monoclinic hafnia, Ba_Hf–Si_Hf center by DFT (r2SCAN) (remark: the host may rearrange around Ba_Hf–Si_Hf(0)) → metastable (0/−) acceptor level above the valence band 1.01 eV